HSE03 predicts that a thin (101)-oriented layer of TlNi2S2 (about 7 Å thick) has a calculated energy gap of 0.00 eV.

PET-OMat-S (machine-learned potential) gives SnSi2CGe2 (No. 156) (remark: without LO-TO splitting) an ω_max(Γ) of 704 cm-1.

optB88-vdW predicts that a two-dimensional structure of NbSe2 (No. 166) (1 layer) has an enthalpy of formation of -0.74 eV/atom.

LAK predicts that the (110) surface of AlN (Fm-3m) (15.7 Å film) has an IP of 4.70 eV. Measurements on AlN (P63mc) find an ionisation energy of 9.5 eV (air-exposed epitaxial film, unchanged after sputter and anneal, synchrotron ARUPS).

PBEsol predicts that a N dopant on an O site (N_O) (site 1 of 3) in GeSi3O8 (No. 12) (1 in 24) (remark: doubtful) has a highest spin magnetic moment among all atomic sites of 0.520 μ_B.

PBEsol predicts that the CoFeAs2(100) surface (No. 31) (10.2 Å film) (remark: doubtful) has a calculated energy gap of 0.00 eV.

RPBE predicts that the hexagonal GeO2(0001) surface (9.5 Å film) (remark: doubtful: it includes the strain energy of another functional's geometry) has a γ_surf of 0.65 J m-2.

WC gives the (100) surface of LiAgF2 (Pmn21) (9.4 Å film) an E_vac − E_CBM of 4.89 eV.

PBEsol predicts that the LaAg2Mg(110) surface (No. 225) (7.6 Å film) has a mean nearest-neighbour (NN) spacing of 2.981 Å, a distance between the top and bottom atomic planes of the slab of 5.264 Å and a shortest interatomic contact of 2.943 Å.

PBE predicts that the (010) surface of Ru2CoNi3Al6 (Cmmm) (6.2 Å film) has a γ_surf of 1.82 J m-2.

r2SCAN predicts that HfSiO4 (No. 69) has a length of lattice vector a of 5.548 Å, a lattice constant b of 13.48 Å, a unit-cell edge length c of 14.99 Å, a theoretical density of 3.207 g/cm³, a mean nearest-neighbour (NN) spacing of 1.716 Å and a mean bond length at the Hf site for 4-fold coordination of 1.921 Å. Measurements on HfSiO4 (hafnon, I41/amd) find a density of 6.97 g/cm³ (calculated from X-ray cell, synthetic).

PBE+D3(BJ) predicts that a two-dimensional structure of In2SeS (No. 12) (1 layer) has an energy of cleavage of 0.47 J m-2.

RPBE predicts that the (010) surface of CoFe (Cmmm) (8.0 Å film) has a net magnetic moment μ of 2.24 μB per atom.

rVV10 predicts that CdCl2 (No. 166) has an average electron effective mass of 0.33 m_e.

r2SCAN predicts that Sc5YN6 (No. 12) has a length of lattice vector a of 16.82 Å, a lattice constant b of 3.238 Å, a unit-cell edge length c of 5.613 Å, a theoretical density of 4.583 g/cm³, a mean nearest-neighbour (NN) spacing of 2.255 Å and a conventional unit cell angle β of 109.5 degrees.

PBEsol predicts that the Al3As2Sb(100) surface (No. 44) (8.3 Å film) has a calculated smallest direct gap of 1.189 eV.

HSE06@PBE predicts that the SnHfO4(010) surface (No. 65) (13.6 Å film) has an IP of 8.74 eV.

LDA predicts that an O dopant on a N site (O_N) (site 4 of 4) in alpha-Si3N4 (No. 159) (1 in 16) has a substitution energy E_sub of 1.10 eV.

PBEsol gives Sn2SiGe3 (No. 156) an incompressibility of 60 GPa.

LDA predicts that Ti2ZrHf2N5 (No. 44) has a mean density of states in a window of roughly ±0.4 eV centred on EF of 0.352 states/eV per atom.

HSE06@PBE predicts that a neutral I vacancy (3-fold site) in SrI2 (Pnma) (24-atom cell) has a calculated maximum gap around the Fermi energy of 3.267 eV, a calculated HOMO-LUMO energy gap ΔEHL of 0.725 eV, a net μ_spin per cell of 1 μ_B and a highest spin magnetic moment among all atomic sites of 0.031 μ_B.

PBE gives the NaKTe(001) surface (No. 62) (9.4 Å film) a γ_surf of 0.26 J m-2.

r2SCAN predicts that NiAs-type NiTe (No. 194) has a calculated energy gap of 0.00 eV.

PBE predicts that CuAgI2 (P-4m2) (remark: doubtful: the cell and its end members may not have kept one structure) has a mixing energy relative to CuI and AgI in the F-43m structure of 8.576 meV per atom.